Calculations on monoclinic magnesium manganese fluoride (MgMnF4) (C2/c, #15) with r²SCAN+rVV10 yield a magnetic moment per atom of 0.8 Bohr magnetons per atom.
Calculations on orthorhombic cadmium lead tantalum oxide (CdPbTa2O7) (Imma, #74) with r²SCAN (remark: doubtful) yield a directionally averaged hole effective mass (harmonic mean) of 1.748 m0.
With r²SCAN, we obtain for Sn3Ge5S2Se4Te2 (I4mm) (remark: doubtful: it includes the strain energy of another functional's geometry) a heat of formation of -0.2 eV/atom.
Calculations on trigonal intermetallic Ta2Mo (P-3m1, #164) with r²SCAN+SOC yield a calculated electronic band gap of 0.0 eV.
With PBEsol, we obtain for an Al_Ni center in cubic intermetallic AuNiBi (F-43m, #216) (site fraction 1/8) (remark: doubtful) an energy of substitution of -0.1 eV.
With PBEsol, we obtain for the (11-20) face of trigonal KGeVCl6 (P312, #149) (13.0 Å thick film) a CBM depth below vacuum of 5.0 eV.
With r²SCAN, we obtain for the (110) surface of MnFe4PtNi4 (P4mm) (5.4 Å film) a calculated electronic band gap of 0.0 eV.
With r²SCAN, we obtain for Pt8Zn4SiGe3 (Cm) an electronic DOS in a window of about ±0.4 eV centered on the Fermi energy of 0.276 states/eV per atom and a mixing energy relative to Pt2ZnSi and Pt2ZnGe in the P21/m structure of 2.976 meV per atom.
With PET-OMat-S (machine-learned potential), we obtain for the (100) face of orthorhombic ordered Mg0.5Cd0.5S (Pna21, #33) (7.1 Å thick film) a surface energy per unit area of 0.4 J/m2.
With vdW-DF2, we obtain for orthorhombic ordered Fr4Hf0.5Zr0.5Te4 (Amm2, #38) a calculated electronic band gap of 1.9 eV.
Calculations on hexagonal cobalt nickel germanide (CoNiGe) (P-62m, #189) with r²SCAN yield an a-axis lattice constant of 6.579 angstrom, a length of lattice vector c of 2.749 angstrom, a D_calc of 9.200 g/cm3, an average nearest-neighbor distance of 2.380 angstrom and a min. internuclear distance of 2.340 angstrom.
Calculations on tetragonal calcium yttrium sulfide (CaYS2) (P4/mmm, #123) with r²SCAN yield an electronic DOS in a window of about ±0.2 eV centered on the Fermi energy of 0.278 states/eV per atom and a mean Fermi velocity ⟨v_F⟩ of 8.148 10⁵ m/s.